Simulation summary

r2SCAN meta-GGA gives Y<sub>3</sub>Bi<sub>2</sub>Te [I4/mmm, no. 139] a density ρ of 7.29 g/cm^3, an energy above the convex hull of competing phases of 6 meV atom⁻¹, a cohesive energy of 4.48 eV atom⁻¹ and a DOS at the Fermi level of 0.30 per eV per atom.